First-principles data

With r2SCAN meta-GGA, we obtain for Cu at the coincidence interface of Ru(0001) with N-terminated TiN(111) (substituting on the most compressed Ru site, one solute atom per 1.01 nm², matched at 16:13 surface cells, rotated by 13.9°, TiN strained by 0.3% and 0.3%) (remark: not checked against measurements; an idealized interface, with no sites tried inside the TiN) a segregation energy from a substitutional site in bulk Ru (negative if bound) of -0.59 eV. With GGA-PBEsol, we obtain for S at the (10-12)[1-210] symmetric tilt grain boundary in hcp Ru (one solute atom per 0.69 nm²) (remark: the same calculation in r2SCAN missed its lab check) a segregation energy from a substitutional site in bulk Ru (negative if bound) (most stable site) of -1.52 eV. With RPBE, we obtain for Ti-segregated Ru(0001)/3C-SiC(111) coincidence interface, Si-terminated (1 solute per 0.76 nm², 4:3 surface unit cell match, twist angle 30°, SiC strain 1.4% and 1.4%) (remark: not checked against measurements; an idealized interface, with no sites tried inside the SiC) a segregation energy from a substitutional site in bulk Ru (negative if bound) (most stable site) of -0.89 eV. Calculations on S at the coincidence interface of Ru(0001) with β-Si3N4(0001) (substituting for Ru 1.2 Å from the interface plane, one solute atom per 1.58 nm², matched at 25:3 surface cells, rotated by 30°, Si3N4 strained by 2.6% and 2.6%) with r2SCAN meta-GGA (remark: not checked against measurements; an idealized interface, with no sites tried inside the Si3N4) yield a segregation energy from a substitutional site in bulk Ru (negative if bound) of -1.77 eV. Calculations on interfacial W at coincident Ru(0001)/low-quartz SiO2(0001) (O-terminated) (on the highest-compression Ru site, 1 solute per 0.82 nm², 13:4 surface-cell ratio, 13.9° in-plane rotation, SiO2 under -0.9% and -0.9% strain) with r2SCAN meta-GGA (remark: not checked against measurements; an idealized interface, with no sites tried inside the SiO2) yield a segregation energy from a substitutional site in bulk Ru (negative if bound) of -0.84 eV. Calculations on interfacial Cu at coincident Ru(0001)/TaN(0001) (WC type, N-terminated) (1 solute per 1.01 nm², 16:13 surface unit cell match, twist angle 13.9°, TaN strain 2.2% and 2.2%) with GGA-PBEsol (remark: not checked against measurements; an idealized interface, with no sites tried inside the TaN) yield a segregation energy from a substitutional site in bulk Ru (negative if bound) (most stable site) of -0.86 eV.